Calculated properties

The Zn_Al-Ca_Al complex in wurtzite aluminum nitride (charge -1, spin 1/2, about Cs symmetry, nucleus: Al with 4 N at 1.87 to 1.90 Å, 4.5 Å from the atom with the most spin, mean of 2 alike) was studied in DFT-HSE06, where its ²⁷Al C_Q equals 2.46 MHz, its η_Q equals 0.78, its Voronoi spin population of the atom equals 0.003 electrons, its atomic p spin population ρ_p (PAW sphere) equals 0.002 electrons and its integrated d spin density inside the atomic PAW sphere equals 0.001 electrons.

Substitutional vanadium on the Al site in α-aluminium oxide (charge 0, spin 1, about C3 symmetry, nucleus: Al with 6 O at 1.85 to 1.97 Å, 2.81 Å from the atom with the most spin, mean of 3 alike) was studied in PBEsol on HSE06 geometries, where its ²⁷Al C_Q equals 1.57 MHz and its Voronoi spin population of the atom equals 0.003 electrons.